- reaction Ru(hfac)2(CO)2(g) + 3 O2(g) + 10/3 NH3(g) → Ru(s) + 12 CO(g) + 5/3 N2(g) + 12 HF(g), hfac: hexafluoroacetylacetonate: RPBE//rev-vdW-DF2 (remark: this method missed its lab check, putting depositions too far uphill) electronic reaction energy -5.59 eV, reaction free energy with each gas at 1 bar (200 °C) -20.61 eV, reaction free energy with each gas at 1 bar (300 °C) -23.46 eV, reaction free energy with each gas at 1 bar (400 °C) -26.29 eV
- an As vacancy near the interface of Al2O3 on cation-terminated In0.5Ga0.5As(001), 4.9 Å into the In0.5Ga0.5As from interface 1, the upper cation-terminated (001) face of In0.5Ga0.5As against Al2O3, at a site bonded to 2 Ga + 2 In: HISS (remark: one site in one model; one charge is only metastable; the defect moves or rebonds away from this site; the same calculation in HSE06 missed its lab check) transition level above valence band of In0.5Ga0.5As (-1/-3) 1.33 eV
- alpha-Al2O3 [R-3c], Ca on Al's site next to Zr on Al's site, charge -1, spin 1/2, about C3 symmetry: r²SCAN on HSE06 geometries net spin on all the Al atoms 0.02 electrons, net spin on all the Ca atoms 0.06 electrons, net spin on all the O atoms 0.27 electrons, net spin on all the Zr atoms 0.65 electrons
- pristine In0.5Ga0.5As(110), etch step *InCl + HCl(g) → *InCl-Cl + H (on 1 As) (HCl splitting its H-Cl bond; once the site has reacted with 1 HCl), 1.46 nm² slab model: r²SCAN+rVV10 (remark: other bonds change too; the alloy is an ordered stand-in; the product isn't quite the equation's) zero-point correction to the reaction energy (from the separated reactants to the product) 0.04 eV
- initially bare GaAs(110), after adsorbing 11.8 Br per nm², reaction Br(g) → Br(surface), 1.35 nm² cell: rev-vdW-DF2//r²SCAN+rVV10 (remark: r2SCAN+rVV10 missed its lab check on metals; a rebuilt layer, which a real surface needn't reach) mean reaction energy (from zero up to this coverage) -2.52 eV
- OH-terminated α-cristobalite SiO2(101) with 4.9 single Si-OH groups per nm², gain peak (mostly the O-H stretch of OH bonded to Hf and Si) in the infrared difference spectrum (after less before, reacting groups only, field normal to the surface, 20 cm-1 line width) of the step O-Hf(OMe)3* → O-HfH(OMe)2* + H2C=O (earlier: Hf(OMe)4 monomer binds at O-H and loses OMe as MeOH), A_cell = 1.6 nm²: r²SCAN+rVV10 (remark: such values missed their lab check in r2SCAN+rVV10; the product may have lower forms) harmonic wavenumber 3701 cm-1
- sub-surface interstitial H below Co(0001) in its ferromagnetic state, areal hydrogen concentration 2.1 nm⁻², lowest-energy configuration with the atom 2.15–4.3 Å below the surface: BEEF-vdW on rescaled rev-vdW-DF2 geometries absorption energy (H taken from gaseous ½ H2, negative if exothermic) 0.33 eV
- wurtzite AlN [P63mc], S_N–S_N, charge -1, spin 1/2, about Cs symmetry, nucleus: Al with 4 N at 1.86 to 1.89 Å, 4.96 Å from the atom with the most spin, mean of 2 alike: r²SCAN on HSE06 geometries (remark: the isotropic part lacks core polarization) isotropic ²⁷Al hyperfine coupling a 34.4 MHz, axial ²⁷Al hyperfine coupling b (A∥ = a + 2b) 1.50 MHz
- 4H-SiC, Sc_Si–F_C, most favourable atomic arrangement for each defect charge: r2SCAN (remark: not checked against measurements) lowest principal value of the elastic dipole (positive if it expands the crystal) (charge +1, Fermi level at the valence band top) 10.3 eV, middle principal value of the elastic dipole (positive if it expands the crystal) (charge +1, Fermi level at the valence band top) 15.3 eV, highest principal value of the elastic dipole (positive if it expands the crystal) (charge +1, Fermi level at the valence band top) 22.8 eV
- HfSiO4 [I41/amd], point defect W_Hf: DD-RSH-CAM (remark: spin-orbit coupling matters here, and is left out; less sure for a partly filled d or f shell) transition level above valence band (+2/+1) 3.28 eV, transition level below conduction band (+2/+1) 5.61 eV, transition level above valence band (+1/0) 4.78 eV, transition level below conduction band (+1/0) 4.11 eV, transition level above valence band (0/-1) 6.23 eV, transition level below conduction band (0/-1) 2.66 eV
- BH2(ads) on I-precovered Mo(321) with an I areal density of 6.3 × 10^14 cm⁻², lateral cell area: 1.11 nm²: r²SCAN+rVV10//rev-vdW-DF2 (remark: the same calculation in rev-vdW-DF2 missed its lab check on clean surfaces) formation energy (against BH3(g) and H2(g)) -2.36 eV, change in adsorption energy from the clean surface (positive if weaker) 0.60 eV
- (0001) LaF3, ligand transfer F* + HI → I* + HF, which hands I to a top La atom (originally bonded to 9 F), A = 1.33 nm² per surface cell: r²SCAN+rVV10 (remark: other bonds change too) zero-point correction to the adsorption energy before reaction 0.03 eV, zero-point correction to the reaction energy (from the separated reactants to the separated products) 0.08 eV
- gas-phase reaction SnCl4 + CH3CH2OH → Sn(CH3CH2O)Cl3 + HCl: ωB97M-V//ωB97X-D3(BJ) reaction enthalpy at 298 K 46.3 kJ/mol, Gibbs energy of reaction at 100 °C and 1 bar 49.0 kJ/mol, Gibbs energy of reaction at 200 °C and 1 bar 50.3 kJ/mol, Gibbs energy of reaction at 300 °C and 1 bar 51.5 kJ/mol, Gibbs energy of reaction at 400 °C and 1 bar 52.7 kJ/mol
- ordered Hf0.5Zr0.5O2 [Pc], C_O–C_O, ordered alloy, ground-state structure in each charge state: DD-r²SCAN (remark: its two charges lie on unlike sites or axes; not checked against measurements) transition level above valence band (+2/0) 3.80 eV, pressure coefficient of the transition level's height above the valence band (+2/0) 0 meV/GPa, pressure coefficient of the transition level's depth below the conduction band (+2/0) 14 meV/GPa
- Os [P63/mmc], free-standing (0001) slab, 1.08 nm thick,, 5 layers of atoms, upper face decorated with ordered hydrogen adatoms (7.7 nm⁻²), J ∥ [1-100], T = 300 K: r2SCAN (remark: not checked against measurements) ballistic conductance per width 20.0 G₀/nm, ballistic conductance per cross-sectional area 1.43 ×10¹⁵ S/m², ratio to the bulk's ballistic conductance per area 1.28, ratio to the bulk's conductivity (at the same constant relaxation time) 0.908, ratio to the clean film's ballistic conductance (along the same crystal direction) 0.921
- [Bi(C2H3O2)(OH)(H2O)4]+ in water, pentagonal pyramidal, singlet, ligand bound by 1 carboxyl O; ligand, in any protonation state: acetate: B3LYP-D4/C-PCM with no outer waters bond length from Bi to the ligand's carboxyl O 2.360 Å, bond length from Bi to hydroxide 2.120 Å, shortest bond length from Bi to water 2.440 Å, longest bond length from Bi to water 2.609 Å
- the aqueous cleavage of the Si-O bond of SiF3-OSi(OH)3 (a cluster model of SiO2) by HF, 2 further explicit waters, etchant at 1 mol/L, associative path: ωB97M-V/SMD//B3LYP-D4 (remark: this method missed its lab check) Gibbs energy of the reactant complex relative to the separated reactants (25 °C) 18.6 kJ/mol, Gibbs energy of the first transition state relative to the separated reactants (Si-F forms and H transfer, 25 °C) 31.4 kJ/mol, Gibbs energy of the first intermediate relative to the separated reactants (adduct, 25 °C) 2.5 kJ/mol, Gibbs energy of the second transition state relative to the separated reactants (Si-O forms and H transfer, 25 °C) 38.4 kJ/mol, Gibbs energy of the second intermediate relative to the separated reactants (adduct, 25 °C) 6.9 kJ/mol, Gibbs energy of the third transition state relative to the separated reactants (Si-O breaks and H transfer, 25 °C) 23.7 kJ/mol
- amorphous Ga-Zn oxide (Ga:Zn = 5:1), O atom (bonded to 3 Ga and 1 Zn; 2.90 Å from the defect) at an O vacancy (charge 0; the missing O was bonded to 3 Ga and 1 Zn; nearest metals Ga at 1.4 Å, Ga at 1.8 Å, Zn at 2.6 Å, Ga at 2.8 Å and Ga at 3.5 Å): LAK on r²SCAN geometries (remark: such values missed their lab check; a learned potential made the glass; includes a lasting rearrangement of the glass) quadrupole coupling C_Q of ¹⁷O 2.71 MHz
- perovskite cell of 8 SrZrO3 units with co-substitution of 1 Zr by Sc and 1 O by F, minimum-energy configuration among those sampled, fully optimized, P1 symmetry, a ≤ b ≤ c in pseudocubic notation, monodomain, clamped-cell response at 0 K: PBEsol (remark: the same calculation in r2SCAN+rVV10 missed its lab check; the cell is polar, so this may be a frozen ferroelectric's response) lowest principal static permittivity 29.7, middle principal static permittivity 33.1, highest principal static permittivity 36.0
- baddeleyite (ZrO2), Nb_Zr–La_Zr, charge -1, spin 1/2, about C1 symmetry, nucleus: O with 1 Nb at 2.04 Å and 2 Zr at 2.10 to 2.14 Å, 2.04 Å from the atom with the most spin: r²SCAN on HSE06 geometries (remark: in a test radical the isotropic part was over 25% off the all-electron value) isotropic ¹⁷O hyperfine coupling a -0.42 MHz, axial ¹⁷O hyperfine coupling b (A∥ = a + 2b) -3.35 MHz
- CuBiP2S6 monolayer with the CuInP2S6 prototype structure, in a form with the mobile ion in the middle plane, moved towards the phosphorus, on the polar form's lattice: r2SCAN (remark: not checked against measurements) energy relative to the polar form 268.37 meV per 10-atom cell
- β-ZrF4(100) with one added ZrF4 unit, reaction ZrI4* → ZrI4(g) at the added Zr atom (originally bonded to 6 F), 1.54 nm² cell: r²SCAN+rVV10 (remark: not checked against measurements) desorption energy of the etch product 1.14 eV
- hexagonal La2O3 [P-3m1], C on La's site, net spin 1 μB at charge -2 and 2 μB at charge -3, in a metastable form at charge -3: HISS (remark: it has rearranged away from the named sites; one charge is never the lowest (negative U); the same atoms are lower as another defect; the host also self-traps holes; such values missed their lab check) emission width at 0 K (hole capture at charge -3) 0.46 eV
- clean m-HfO2(001), F atom (bonded to C; F-C 1.32 Å; one of 2 alike) of intact adsorbed hexafluoroacetylacetone (enol), coverage 0.95 × 10¹⁴ cm⁻²: PBEsol ΔSCF on r²SCAN+rVV10 geometries (remark: not checked against measurements; the surface is metastable, as it has a lower form; at best metastable, as a reacted form is lower; a bond of the surface opens) core-level F 1s binding-energy shift (relative to F bonded to C in gaseous Hhfac, a mean over 3 such atoms) -0.31 eV